First-principles data

DD-r2SCAN gives C_O in monoclinic HfO₂ (P2₁/c, no. 14) (in its lowest form at each charge) (remark: not checked against measurements) a relaxation volume for q = +3, E_F at the VBM of -2.9 Å3 and a relaxation volume ΔV_rel of the +3 charge state, Fermi energy at the conduction band edge of 0.8 Å3.

DD-r2SCAN predicts that C on N's site next to a vacancy of N in wurtzite AlN (P63mc) (in its lowest form at each charge) (remark: not checked against measurements) has a relaxation volume for q = +1, E_F at the VBM of 6.2 Å3, a relaxation volume ΔV_rel of the +1 charge state, Fermi energy at the conduction band edge of 13.2 Å3, a gradient of formation energy against tensile biaxial strain, (001) plane, charge +1, p-type limit (E_F at VBM) of -105 meV/%, a strain derivative of the defect formation energy for uniaxial stress along [100] (tensile strain positive), charge state +1, E_F at the VBM, minimum over defect orientations of -42 meV/% and a max ∂E_form/∂ε for [100] uniaxial stress, tension positive, maximum taken over orientations, charge state q = +1, ε_F = VBM of -28 meV/%.

DFT-r2SCAN predicts that Tc_Si in 4H-SiC (P6₃mc, no. 186) (in its lowest form at each charge) (remark: not checked against measurements) has a V_rel (q = 0) of 6.3 Å3, a rate of change of formation energy with (001) in-plane biaxial tensile strain at charge 0 of -188 meV/%, a rate of change of the formation energy with uniaxial-stress tensile strain along [100], q = 0, lowest value over orientations of -82 meV/% and a rate of change of the formation energy with uniaxial-stress tensile strain along [100], q = 0, highest value over orientations of -61 meV/%.

DD-r2SCAN gives Beᵢ in Si-I (in its lowest form at each charge) a relaxation volume for q = +1, E_F at the VBM of 4.8 Å3, a relaxation volume ΔV_rel of the +1 charge state, Fermi energy at the conduction band edge of 2.1 Å3, a gradient of formation energy against tensile biaxial strain, (001) plane, charge +1, p-type limit (E_F at VBM) of -38 meV/%, a strain derivative of the defect formation energy for uniaxial stress along [110] (tensile strain positive), charge state +1, E_F at the VBM, minimum over defect orientations of -49 meV/% and a max ∂E_form/∂ε for [110] uniaxial stress, tension positive, maximum taken over orientations, charge state q = +1, ε_F = VBM of 13 meV/%.

DD-r2SCAN gives Cᵢ in β-Si₃N₄ (P6₃/m, no. 176) (in its lowest form at each charge) (remark: not checked against measurements) a relaxation volume for q = -2, E_F at the VBM of 7.6 Å3, a relaxation volume ΔV_rel of the -2 charge state, Fermi energy at the conduction band edge of 3.1 Å3, a gradient of formation energy against tensile biaxial strain, (001) plane, charge -2, p-type limit (E_F at VBM) of -95 meV/%, a strain derivative of the defect formation energy for uniaxial stress along [100] (tensile strain positive), charge state -2, E_F at the VBM, minimum over defect orientations of -183 meV/% and a max ∂E_form/∂ε for [100] uniaxial stress, tension positive, maximum taken over orientations, charge state q = -2, ε_F = VBM of 89 meV/%.

DFT-HSE06 gives O on As's site next to interstitial H in zinc-blende GaAs (F-43m) (in its lowest form at each charge) a relaxation volume for q = +2, E_F at the VBM of 10.3 Å3, a relaxation volume ΔV_rel of the +2 charge state, Fermi energy at the conduction band edge of 48.1 Å3, a lowest (most negative or least positive) strain derivative of the formation energy among defect orientations, (001) biaxial tension, charge state +2, Fermi level at the valence band maximum of -81 meV/%, an upper bound over defect orientations of the formation energy change per unit tensile biaxial strain in the (001) plane, charge +2, Fermi level at VBM of 3 meV/%, a strain derivative of the defect formation energy for uniaxial stress along [110] (tensile strain positive), charge state +2, E_F at the VBM, minimum over defect orientations of -41 meV/% and a max ∂E_form/∂ε for [110] uniaxial stress, tension positive, maximum taken over orientations, charge state q = +2, ε_F = VBM of 40 meV/%.

DFT-r2SCAN predicts that a Mn substitutional in cubic diamond (carbon) (most stable geometry for each charge state) has a relaxation volume for q = +1, E_F at the VBM of 9.1 Å3, a relaxation volume ΔV_rel of the +1 charge state, Fermi energy at the conduction band edge of 9.9 Å3, a gradient of formation energy against tensile biaxial strain, (001) plane, charge +1, p-type limit (E_F at VBM) of -458 meV/% and a ∂E_form/∂ε for [110] uniaxial loading with free lateral relaxation, tensile strain positive, charge +1, Fermi energy at the VBM of -226 meV/%.

DFT-r2SCAN predicts that interstitial C in VSi2 (P6222) has a defect relaxation volume (243-site supercell) of 4.9 Å3, a nearest defect atom–Si distance of 1.93 angstrom and a Bader charge of the C defect atom of -2.76 e.

DFT-r2SCAN predicts that Cᵢ in Al₄Ca (I4/mmm, no. 139) (remark: may depend on the cell's size) has a defect relaxation volume (180-site supercell) of 9.8 Å3 and a nearest defect atom–Al distance of 1.92 angstrom.

DFT-PBEsol predicts that C on N's site in theta-TaN (P-6m2) (remark: not checked against measurements) has a trace of the relaxation volume tensor of 1.4 Å3, a strain derivative of the formation energy under tensile biaxial strain in the (001) plane of -64 meV/% and a formation energy change per unit tensile strain under [100] uniaxial stress of -23 meV/%.

DFT-r2SCAN predicts that Va_O in alpha-quartz SiO₂ (in its lowest form at each charge) (remark: not checked against measurements) has a relaxation volume for q = +2, E_F at the VBM of -3.3 Å3, a relaxation volume ΔV_rel of the +2 charge state, Fermi energy at the conduction band edge of 26.5 Å3, a gradient of formation energy against tensile biaxial strain, (001) plane, charge +2, p-type limit (E_F at VBM) of 26 meV/%, a strain derivative of the defect formation energy for uniaxial stress along [100] (tensile strain positive), charge state +2, E_F at the VBM, minimum over defect orientations of -22 meV/% and a max ∂E_form/∂ε for [100] uniaxial stress, tension positive, maximum taken over orientations, charge state q = +2, ε_F = VBM of 37 meV/%.

HSEsol gives Na_Al in sapphire (Al₂O₃) (in its lowest form at each charge) (remark: not checked against measurements) a V_rel (q = 0) of 9.2 Å3.